Simulation summary

When tetragonal Ba₃O₂Te [No. 139] is calculated with DFT-r2SCAN, the net magnetization is 0.0 μB/atom.
We ran r2SCAN+rVV10 on Im-3m Cr(110) on F-43m ZnSe(110) (remark: this method failed a lab check: work of separation) and found that its W_sep is 2.07 J/m2.
We ran HSE06 with r2SCAN's spin-orbit shift on the WSe₂/HfS₂ vdW heterojunction and found that its calculated bandgap of HfS₂ is 2.01 eV and its calculated bandgap of WSe₂ is 1.72 eV.
We ran r2SCAN+rVV10 on a CuGaSe₂(110)/LaGaO₃(100) junction and found that its W_sep is 1.22 J/m2, its shortest interatomic distance across the interface is 1.89 Å and its interface dipole potential is 1.29 eV.
When Fddd TiSi2(111) on Pnma MoO3(100) is calculated with r2SCAN+rVV10, the shortest interatomic distance across the interface is 1.63 Å and the interface dipole potential is -1.96 eV.
When CaO₂H₂(0001) on a CuGaS₂(101) substrate is calculated with r2SCAN+rVV10 with HSE06 band edges, the valence band offset Ev(CaO₂H₂) − Ev(CuGaS₂) is -1.54 eV and the conduction band offset Ec(CaO₂H₂) − Ec(CuGaS₂) is 2.42 eV.
When a BiOCl(001)/rhombohedral LaAlO₃(011̄2) junction is calculated with r2SCAN+rVV10, the shortest interatomic distance across the interface is 3.13 Å.
We ran HSE06 with spin–orbit coupling on GaN/InAlN (In fraction 0.125), coherently strained to (0001)-oriented GaN (remark: this method failed a lab check: barrier for holes) and found that its valence band offset Ev(GaN) − Ev(In₀.₁₂₅Al₀.₈₇₅N) is 0.464 eV.
We ran r2SCAN+rVV10 on a TiAl(110)/Li₃Sb(111) junction (remark: this method failed a lab check: work of separation) and found that its W_sep is 1.10 J/m2.
When Si(111) covered by Y is calculated with DFT-r2SCAN, the interfacial energy is -2.07 J/m2.
When an Au(111)/MgCl₂(0001) junction is calculated with r2SCAN+rVV10 (remark: this method failed a lab check: work of separation), the W_sep is 0.320 J/m2.
When tetragonal BeGa₂SiAs₄ [No. 121] is calculated with G0W0@r2SCAN (with r2SCAN's spin-orbit coupling added), the calculated minimum direct band gap (G0W0+SOC) is 1.97 eV and the calculated ΔEg (direct minus fundamental, SOC-corrected G0W0) is 0.05 eV.
We ran r2SCAN+rVV10 on a Cu₃Al(100)/AlSb(111)A junction, coincidence cell 2 (remark: this method failed a lab check: work of separation) and found that its W_sep is 1.34 J/m2.
When NaF(100) on a hexagonal MoTe₂(0001) substrate is calculated with r2SCAN+rVV10 with HSE06 band edges, the valence band offset Ev(NaF) − Ev(MoTe₂) is -3.11 eV and the conduction band offset Ec(NaF) − Ec(MoTe₂) is 4.52 eV.
When hexagonal Hf₃Ti₃BeGe₂ [No. 189] is calculated with DFT-r2SCAN, the K0 is 138 GPa.
When ZnSe(111)A on an AgScSe₂(101̄0) substrate, coincidence cell 2 is calculated with r2SCAN+rVV10 with HSE06 band edges, the valence band offset Ev(ZnSe) − Ev(AgScSe₂) is -0.822 eV and the conduction band offset Ec(ZnSe) − Ec(AgScSe₂) is 0.169 eV.
When Fd-3m Si(110) on R-3m RbHoO2(10-14), fit 3 is calculated with r2SCAN+rVV10 with HSE06 band edges (remark: 4f levels left out), the valence band offset Ev(Si) − Ev(RbHoO₂) is 2.89 eV and the conduction band offset Ec(Si) − Ec(RbHoO₂) is -1.06 eV.
We ran r2SCAN+rVV10 on P-3m1 PtSe2(0001) on Ia-3 Sc2O3(110) and found that its shortest interatomic distance across the interface is 2.84 Å and its interface dipole potential is 0.387 eV.
When a NaHF₂(011̄2)/GeAsSe(001) junction is calculated with r2SCAN+rVV10, the W_sep is 0.172 J/m2, the shortest interatomic distance across the interface is 3.19 Å and the interface dipole potential is -0.0768 eV.
When rhombohedral Ga₂O₃(011̄2) covered by Pt(111), coincidence cell 2 is calculated with r2SCAN+rVV10 with HSE06 band edges (remark: this method failed a lab check: a barrier's change between two metals on one substrate), the Schottky barrier to the conduction band is 1.66 eV and the Schottky barrier to the valence band is 2.97 eV. In experiments on Pt on Ga2O3 (β), the Schottky barrier for electrons is 1.39 eV (single crystal, (100) face, 298 K, I-V thermionic emission).
When Xe(111) on a KF(100) substrate is calculated with r2SCAN+rVV10 with HSE06 band edges, the valence band offset Ev(Xe) − Ev(KF) is -0.272 eV and the conduction band offset Ec(Xe) − Ec(KF) is -1.70 eV.
When orthorhombic LuTc₂AlC [No. 63] is calculated with DFT-r2SCAN, the atomic volume is 15 Å³/atom.
When CdSnAs₂(101) on a CaSO₄(100) substrate is calculated with r2SCAN+rVV10 with HSE06 band edges, the valence band offset Ev(CdSnAs₂) − Ev(CaSO₄) is 3.82 eV and the conduction band offset Ec(CdSnAs₂) − Ec(CaSO₄) is -4.10 eV.
When a Mo(110)/MgF₂(100) junction is calculated with r2SCAN+rVV10, the shortest interatomic distance across the interface is 2.25 Å and the interface dipole potential is -0.104 eV.